DFT results

According to transition-state theory on HSE06-D3(BJ)//r²SCAN+rVV10 with a CCSD(T) cluster correction, the reaction BCl3(g) + H* → BCl2* + HCl(g) (exchange with a surface group; the two bonds swap partners) at a surface Si atom on H-passivated Si(111) (simulation cell of area 1.15 nm²) (remark: not checked against measurements) has a log10(k/s⁻¹) from the adsorbed state at 800 °C of 3.9.